DFT results

[r2SCAN on r2SCAN+rVV10 geometries] bare Mo(110) surface, surface Mo atom (bonded to H and 10 Mo, and to C of the adsorbate; level with the adsorbate-free surface's top heavy atom) beside the adsorbed product of the step OMe* → H2C=O* + H* (earlier: OMe is adsorbed alone), coverage = 0.89/nm2 (remark: the product may have lower forms): Bader charge on Mo in the ground state = 0.13 e, atoms-in-molecules (AIM) charge on Mo with the core vacancy present and its charge counted = -0.30 e